{"formula": "InGaZnO4 in a low-density amorphous state at 5.24 g/cm³", "case": "H atom (neighbours Ga at 1.71 Å (which has 2 O), Ga at 1.77 Å (3 O); nearest O at 2.70 and 2.72 Å) at an O vacancy holding one H (charge 0; as H on metal; the missing O was bonded to 2 Ga and 1 Zn; nearest metals Ga at 1.7 Å, Ga at 1.8 Å, Zn at 3.1 Å, Zn at 3.4 Å and In at 3.8 Å)", "xc": "r2SCAN", "remark": "a learned potential made the glass; this form is never the stable one in HSE06", "s-orbital spin population in the atom's PAW sphere [electrons]": 0.025}
{"formula": "the reaction CH2NH2* → CHNH2* + H* on N/Ti-terminated TiN(100)", "xc": "harmonic transition-state theory on RPBE//rev-vdW-DF2", "decadic logarithm of the forward rate coefficient in s⁻¹ at 200 °C": -2.4, "decadic logarithm of the forward rate coefficient in s⁻¹ at 300 °C": 0.4, "decadic logarithm of the forward rate coefficient in s⁻¹ at 400 °C": 2.3, "lg(k_rev/s⁻¹) at 300 °C, site-normalised, unit coverages": 12.5}
{"formula": "α-cristobalite SiO2(101) with 4.9 single silanols per nm²", "case": "O atom (in CH3O3S; bonded to S) of the adsorbed product of the step OH* + MeSO3H → O3SMe* + H2O, coverage 0.61 per nm²", "xc": "PBEsol ΔSCF on r2SCAN+rVV10 geometries", "remark": "its lab check passed, but had no case like this; the product may have lower forms", "O 1s core-electron binding energy (CEBE) from the adsorbate-free substrate's vacuum level on a scale anchored to one measured line [eV]": 538.24, "ΔBE(O 1s) vs. the substrate peak [eV]": 0.30}
{"formula": "In-Ga-Zn oxide (amorphous, 2:1:1 metal atomic ratio)", "case": "H atom (neighbours Ga at 1.71 Å (which has 3 O), Zn at 1.85 Å (4 O), In at 2.23 Å (5 O); nearest O at 2.51 and 2.59 Å) at an O vacancy holding two H (charge +2; as one H on metal and a hydroxyl; the missing O was bonded to 1 In, 1 Ga and 1 Zn; nearest metals Ga at 1.8 Å, Zn at 2.1 Å, In at 2.1 Å, Ga at 3.0 Å and Zn at 3.6 Å)", "xc": "r2SCAN", "remark": "such values missed their lab check, which had only other elements; a learned potential made the glass; includes a lasting rearrangement of the glass; the sign means little, as η is near 1", "NQCC C_Q for ²H [MHz]": 0.038, "EFG asymmetry parameter η": 0.95}
{"formula": "cubic diamond (C)", "case": "substitutional Cd impurity (Cd(C)), charge -2, no free-carrier scattering, 1e20 defects/cm³, 300 K, relaxation-time approximation", "xc": "PBEsol (partly with r2SCAN force constants) + T-matrix and Boltzmann transport", "remark": "the same calculation in r2SCAN missed its lab check on dopants that give free carriers; from a small supercell, whose images affect the defect strongly", "cut-off frequency below which phonon modes account for 50% of the lattice heat conduction [THz]": 12, "phonon mean free path (MFP) at which cumulative κ reaches 50% of the total [nm]": 140}
{"formula": "wurtzite BeO", "sg": "P63mc", "case": "Ru on Be's site, in the growth that favours it most, with chemical potentials relative to the elements of 0 eV for Ru and -4.16 eV for Be", "xc": "r2SCAN with HSE06 band edges", "remark": "not converged with the cell's size; an unsure finite-size correction; not checked against measurements", "defect formation energy at the valence band maximum (q = +3) [eV]": -1.73, "defect formation energy at the valence band maximum (q = +2) [eV]": -1.16, "defect formation energy at the valence band maximum (q = -3) [eV]": 27.05, "defect formation energy at the valence band maximum (q = -4) [eV]": 35.88}
{"formula": "vacancy-compensated Sr-doped Pca2₁ ZrO2, Sr on 3.12% of cation sites and vacancies on 1.56% of O sites", "case": "(001) film at -3% biaxial strain, one quasi-random Zr31SrO63 cell", "xc": "r2SCAN+rVV10", "average QTAIM atomic charge of Sr [e]": 1.58, "average QTAIM atomic charge of Zr [e]": 2.68, "average QTAIM atomic charge of O [e]": -1.34}
{"formula": "otherwise Cl-covered Ge(001)-2×1", "case": "reaction H* + H* → H2(g) (recombinative desorption) at the two atoms of one dimer (Ge-H and Sn-H), 2.56 nm² cell", "xc": "transition-state theory on HSE06-D3(BJ)//r2SCAN+rVV10 with a ωB97M-V cluster correction", "remark": "r2SCAN+rVV10 missed its lab check on barriers; the surface rearranged as it relaxed", "log10[k(300 °C)/s⁻¹]": -3.4, "log10[k(400 °C)/s⁻¹]": -0.8, "log10[k(500 °C)/s⁻¹]": 1.1}
{"formula": "sulfur solute at the Σ11[1-10](332) symmetrical tilt grain boundary in face-centered cubic copper", "case": "substituting for Cu 1.1 Å from the boundary plane, one solute atom per 1.20 nm²", "xc": "r2SCAN", "remark": "this method missed its lab check", "solute binding energy relative to a substitutional site in bulk Cu, negative if bound [eV]": -0.67}
{"formula": "Mo(NMe2)4 adsorbed on amorphous Si2N2O with 1.7 NH2, 3.4 OH and 3.4 NH per nm²", "case": "coverage 0.85 per nm², intact", "xc": "rev-vdW-DF2//r2SCAN+rVV10", "remark": "not checked against measurements; one small patch, and a learned potential made the glass; the surface is metastable, as it has a lower form", "adsorption energy E_ads (negative = exothermic) [eV]": -0.71}
{"formula": "TaRhSi", "sg": "Pnma", "case": "r2SCAN structure, axes b < a < c", "xc": "PBEsol + Boltzmann transport with a constant mean free path", "remark": "the same calculation in r2SCAN missed its lab check; the mean Hall coefficient's sign depends on the scattering that is assumed", "ordinary R_H at 295 K (H ∥ a, low-field limit, negative if electron-like) [×10⁻¹⁰ m³/C]": 9.18, "low-field Hall coefficient R_0 for H ∥ b at T = 295 K [×10⁻¹⁰ m³/C]": 15.0, "R_H (ordinary, B → 0, B ∥ c, T = 295 K, negative if electron-like) [×10⁻¹⁰ m³/C]": -5.71, "directionally averaged low-field Hall coefficient R_0 at T = 295 K [×10⁻¹⁰ m³/C]": 6.16}
{"formula": "SiC", "sg": "F-43m", "case": "Zr on Si's site at the intrinsic stacking fault on (111), charge 0", "xc": "HSE06 on r2SCAN geometries (VASP)", "remark": "not checked against measurements", "segregation energy at the site closest to the fault plane (negative = bound) [eV]": -0.235, "minimum segregation energy among sites near the fault, negative if attractive [eV]": -0.232}
{"formula": "In-Ga-Zn oxide (amorphous, 1:3:2 metal atomic ratio)", "case": "O atom (bonded to 2 In, 1 Ga and 1 Zn; 3.92 Å from the defect) at an O vacancy (charge 0; the missing O was bonded to 1 In and 2 Ga; nearest metals Ga at 1.5 Å, Ga at 1.6 Å, In at 2.7 Å, Zn at 3.3 Å and In at 3.5 Å)", "xc": "HSE06 on r2SCAN geometries", "remark": "such values missed their lab check; a learned potential made the glass", "NQCC C_Q for ¹⁷O [MHz]": -2.59}
{"formula": "fluorinated MgO(111), with 13.1 bridging F per nm²", "case": "recoil ejection of F from the surface, kick along the outward normal to the F atom, which has 3 F-Mg bonds to the surface and is outermost, 0.91 nm² cell at 0 K, one trajectory after a recoil of 9.176 eV", "xc": "r2SCAN molecular dynamics", "remark": "the fragment may still share charge with the slab where its flight was stopped", "kinetic energy of F along the surface normal at t = 5.68 fs [eV]": 8.20, "kinetic energy of F along the surface normal at t = 11.91 fs [eV]": 6.32, "kinetic energy of F along the surface normal at t = 17.83 fs [eV]": 4.84, "kinetic energy of F along the surface normal at t = 26.1 fs [eV]": 3.43, "kinetic energy of F along the surface normal at t = 35.95 fs [eV]": 2.42, "kinetic energy of F along the surface normal at t = 45.47 fs [eV]": 1.92}
{"formula": "Si dangling bond (backed by two Si and one O) with B in place of the Si near the interface of Al2O3 on Si(001)", "case": "0.6 Å into the Si from interface 2, the lower (001) face of Si against Al2O3", "xc": "HSE06", "remark": "one site in one model; one charge is only metastable; this method missed its lab check", "0/-1 trap level above the silicon valence band edge [eV]": 1.55}
{"formula": "gaseous MoMe(CO)2", "case": "name: dicarbonyl(methyl)molybdenum", "xc": "ωB97M-V//ωB97X-D3(BJ)", "Mo 4d component of the MO emptied upon vertical ionization [%]": 69, "O 2p component of the MO emptied upon vertical ionization [%]": 14, "C 2p component of the MO emptied upon vertical ionization [%]": 11, "hole-orbital RMS radius (vertical ionisation) [angstrom]": 1.7}
{"formula": "gaseous Mo(NtBu)2Br2⁺", "case": "doublet, cation of: dibromobis(tert-butylimido)molybdenum", "xc": "ωB97X-D3(BJ)", "distance from central Mo to ligand N [angstrom]": 1.726, "distance from central Mo to ligand Br [angstrom]": 2.368, "∠Br–Mo–Br [°]": 119, "Br–Mo–N angle [°]": 109, "∠N–Mo–N [°]": 99}
{"formula": "a shorted capacitor of polar (Pca21) Hf0.5Zr0.5O2 (111) between Ru(0001) electrodes", "case": "6 cation planes thick, ordered alloy, hcp Ru strained to fit the film, abrupt single-domain model, polarization counted from cubic fluorite, polarized from bottom to top, with one O vacancy in the outermost layer at the top interface, one per 45 Å², neutral cell, planes counted from the interface that the polarization points away from", "xc": "r2SCAN+rVV10", "remark": "not checked against measurements", "out-of-plane polar cation–anion displacement in cation layer 1 [angstrom]": 0.15, "out-of-plane polar cation–anion displacement in cation layer 2 [angstrom]": 0.18, "out-of-plane polar cation–anion displacement in cation layer 3 [angstrom]": 0.17, "out-of-plane polar cation–anion displacement in cation layer 4 [angstrom]": 0.17, "out-of-plane polar cation–anion displacement in cation layer 5 [angstrom]": 0.17, "out-of-plane polar cation–anion displacement in cation layer 6 [angstrom]": 0.22}
{"formula": "adsorbate-free Co(0001)", "case": "C atom (in C2H6N; bonded to 3 H and N; one of 2 alike) of the adsorbed product of the step SiMe3* → SiMe2* + Me* (earlier: SiMe3(NMe2) dissociates at its bond to NMe2), coverage 1.19 per nm²", "xc": "PBEsol ΔSCF on r2SCAN+rVV10 geometries", "remark": "its lab check passed, but had no case like this; the product may have lower forms", "C 1s binding energy (referenced to the Fermi level, calibrated to one measured line) [eV]": 285.07}
{"formula": "SiCl2 adsorbed on Mo(110) already carrying 14.3 Si adatoms per square nanometre", "case": "1.12 nm² cell", "xc": "rev-vdW-DF2", "remark": "this method missed its lab check on clean surfaces; the surface itself rearranges; the layer rearranges into a higher form than its reference, and a lower one may exist", "E_ads (negative if bound) [eV]": -1.87, "ΔE_ads relative to the clean surface (positive = weaker adsorption) [eV]": 1.20}
{"formula": "H-terminated Si(100)-(2×1) (one H per dimer atom)", "case": "O atom (in C2H4O2; bonded to C, and to Si of the surface) of reacted acetic acid (inserted into a surface Si-Si bond), coverage 0.85 per nm²", "xc": "PBEsol ΔSCF on r2SCAN+rVV10 geometries", "remark": "other products may be lower", "O 1s core-electron binding energy (CEBE) from the adsorbate-free substrate's vacuum level on a scale anchored to one measured line [eV]": 536.48}
{"formula": "unsupported (010) nanosheet comprising 6 cationic layers of orthorhombic Pca21-HfO2", "case": "polar axis c, with 1 HF taken up on each face per 26 Å² cell", "xc": "HSE06 on r2SCAN+rVV10 geometries", "remark": "not checked against measurements", "E_surf (mean of both faces, relative to the crystal and free HF at 0 K) [J/m²]": 0.52, "E_form from bulk monoclinic P21/c and free molecular HF at 0 K [meV per cation]": 214.5, "E(parent bulk) − E(monoclinic P21/c bulk) [meV per cation]": 72.4, "binding energy per adsorbed HF relative to the pristine film (negative for favorable binding) [eV]": -2.315}
{"formula": "the gas-phase addition VOCl3 + H2 → VH(OH)Cl3", "xc": "PBE0-D3(BJ)//ωB97X-D3(BJ)", "remark": "not checked against measurements", "ΔH_r(T = 298 K) [kJ mol⁻¹]": 96.6}
{"formula": "ScAl7N8", "sg": "Cm", "case": "interstitial Cl, an ordered alloy", "xc": "DD-RSH-CAM", "remark": "a lower state may be missing; not converged with the cell's size; this method missed its lab check on levels", "zero-phonon transition energy for hole capture by the q = -1 defect [eV]": 3.48, "relaxation energy for hole capture in charge state -1 [eV]": 1.12, "average vibrational quantum for hole capture by a center of charge -1 [meV]": 71, "lower bound on the electron–phonon coupling strength (Huang–Rhys S) for hole capture at defect charge -1": 15.7, "classical nonradiative hole-trapping barrier (defect charge -1 before capture) [eV]": 1.25, "PL peak position for radiative hole capture by the -1 charge state [eV]": 2.36}
{"formula": "a-SiC:H with 42 at.% H (modeled as Si40C44H60)", "case": "reaction Si-CH3 + HCl → Si-Cl + CH4 of one molecule with one Si-CH3 bond, at one 1.89 Å bond picked for a low product, with the attacked Si bonded to 4 C, and the leaving C to 3 H and 1 Si at angles of 104°, 109° and 122° to the bond", "xc": "PBE0-D3(BJ) on r2SCAN+rVV10 geometries", "remark": "the same calculation in r2SCAN+rVV10 missed its lab check on reaction energies; the glass is a bond-switching model", "ΔE_r (free gas + empty glass → reacted glass + free gaseous byproduct, < 0 if favorable) [eV]": -1.32}
{"formula": "(11-20) slab in vacuum with 10 cation layers cleaved from bulk wurtzite GaN (space group P6_3mc)", "case": "with 1 HF taken up on each face per 29 Å² cell", "xc": "r2SCAN on r2SCAN+rVV10 geometries", "remark": "not checked against measurements", "E_surf (mean of both faces, relative to the crystal and free HF at 0 K) [J/m²]": 0.62, "energy relative to bulk wurtzite (P63mc) and isolated HF at 0 K [meV per cation]": 110.1, "binding energy per adsorbed HF relative to the pristine film (negative for favorable binding) [eV]": -2.406}
{"formula": "In-Ga-Zn oxide (amorphous, 5:1:6 metal atomic ratio)", "case": "Zn atom (neighbours O at 1.88, 1.93 and 1.95 Å; nearest metal In at 2.73 Å; 1.98 Å from the defect) at an O vacancy (charge +1; the missing O was bonded to 1 In and 3 Zn; nearest metals In at 1.6 Å, Zn at 2.0 Å, Zn at 2.2 Å, Zn at 2.6 Å and Zn at 3.0 Å)", "xc": "HSE06 on r2SCAN geometries", "remark": "a learned potential made the glass; this form is never the stable one in HSE06", "s-orbital spin population in the atom's PAW sphere [electrons]": 0.014, "p-electron spin moment of the atom within its PAW sphere [electrons]": 0.030, "atomic d spin population ρ_d within the PAW radius [electrons]": 0.019}
{"formula": "Ti(CH3C(CH2)CH3)Br3* dissociation to TiBr3* and CH3C(CH2)CH3* on Al-terminated Al3Ti(110)", "xc": "harmonic transition-state theory on r2SCAN+rVV10//rev-vdW-DF2", "remark": "the same calculation in rev-vdW-DF2 missed its lab check on barriers; may include the slab's own magnetism", "decadic logarithm of the forward rate coefficient in s⁻¹ at 200 °C": 8.6, "decadic logarithm of the forward rate coefficient in s⁻¹ at 300 °C": 9.4, "decadic logarithm of the forward rate coefficient in s⁻¹ at 400 °C": 10.0}
{"formula": "Si32P4O74 model of phosphosilicate glass with one phosphorus atom per eight silicon atoms", "case": "one N2 molecule", "xc": "r2SCAN+rVV10", "remark": "not checked against measurements; the glass is a bond-switching model", "permeation energy barrier ΔE_perm (top of the easiest pathway through the glass, with the free gas as zero), median value for 5 cells [eV]": 0.80, "activation energy for permeation with ZPE correction (peak of the most favourable route through the glass, measured from the free gas, median across 5 cells) [eV]": 0.85, "migration barrier from the lowest-energy site to the highest saddle point on the most favorable path through the glass, median across 5 simulation cells [eV]": 1.09, "E_top − E_site for diffusion, ZPE included (highest point of the easiest path through the glass above the lowest-energy site, 5-cell median) [eV]": 1.12}
{"formula": "SiMe3(NMe2) adsorbed on Ru(0001), with a quarter layer of O in hcp hollows (2×2)", "case": "coverage 0.99 per nm², intact", "xc": "rev-vdW-DF2", "length of the shortest adsorbate-to-surface H-Ru bond [angstrom]": 1.91}
{"formula": "the reaction NH3* + O* → NH2* + OH* on Mo/N-terminated β-Mo2N(001)", "xc": "harmonic transition-state theory on rev-vdW-DF2", "remark": "this method missed its lab check on barriers", "lg(k_rev/s⁻¹) at 300 °C, site-normalised, unit coverages": 12.8}
{"formula": "bare (0001) surface of α-Al2O3", "case": "surface O atom (bonded to 2 Al, and to C of the adsorbate; 0.2 Å above the adsorbate-free surface's top heavy atom) beside intact adsorbed CF3COOH, coverage 0.73 per nm²", "xc": "PBEsol ΔSCF on r2SCAN+rVV10 geometries", "remark": "its lab check passed, but had no case like this; at best metastable, as a reacted form is lower; a bond of the surface opens", "O 1s core-electron binding energy (CEBE) from the adsorbate-free substrate's vacuum level on a scale anchored to one measured line [eV]": 536.97, "ΔBE(O 1s) vs. the substrate peak [eV]": 1.50}